Simulation summary

DFT-r2SCAN gives an oxygen divacancy (VO–VO) in corundum (aluminum oxide) (charge 0, atom: Al with 4 O at 1.87 to 2.06 Å, 1.7 Å from the defect) (remark: the vacancy's electrons may be shared out unevenly) a ground-state Bader charge of Al of 1.58 e and a change in Al Bader charge relative to the perfect crystal of -0.93 e.

r2SCAN on r2SCAN+rVV10 geometries gives a surface Al atom (bonded to 6 Ni and 2 Al, and to F and N of the adsorbate; 0.3 Å above the adsorbate-free surface's top heavy atom) beside reacted NF3 (split into N (on Al and Ni) and 3 × F (on Al)) on bare NiAl(110) surface (coverage 1.08 × 10¹⁴ cm⁻²) (remark: other products may be lower) a ground-state Bader charge of Al of 2.05 e and a Bader charge of Al with the core hole (hole charge included) of 1.35 e.

DFT-r2SCAN predicts that Al replacing Ga at the coherent twin interface with (111) twin plane in cubic gallium antimonide (F-43m, cubic) (twinned by rotation, not reflection, net charge 0) has a Bader charge of Al at the site nearest the fault plane of 1.82 e, a d_NN(Al), site closest to fault plane of 2.669 Å, a Bader charge of Al far from the fault of 1.82 e, a nearest-neighbor distance of Al far from the fault of 2.668 Å and a relaxation volume at a bulk-like site far from the fault plane of 1.4 Å3.

r2SCAN on r2SCAN+rVV10 geometries gives a surface Al atom (bonded to 6 Ru and 3 Al, and to In of the adsorbate; level with the adsorbate-free surface's top heavy atom; one of 2 alike) beside reacted InMe3 (split into CH3In (on Al and Ru) and 2 × CH3 (on Al and Ru)) on bare RuAl(110) surface (coverage 1.00 × 10¹⁴ cm⁻²) (remark: other products may be lower) a ground-state Bader charge of Al of 1.71 e, a Bader charge of Al with the core hole (hole charge included) of 0.24 e and a highest minus lowest initial-state Al 2p3/2 core-level shift (CLS) among like atoms of 0.06 eV.

r2SCAN on r2SCAN+rVV10 geometries predicts that a surface Al atom (bonded to 3 N, and to F of the adsorbate; 0.1 Å above the adsorbate-free surface's top heavy atom; Al-N 1.84 to 1.92 Å, Al-adsorbate F 1.68 Å) beside reacted SF6 (split into F3S (on N) and 3 × F (on Al)) on bare AlN(10-10) (coverage 1.08 per nm²) (remark: other products may be lower) has a ground-state Bader charge of Al of 2.44 e and a Bader charge of Al with the core hole (hole charge included) of 2.79 e.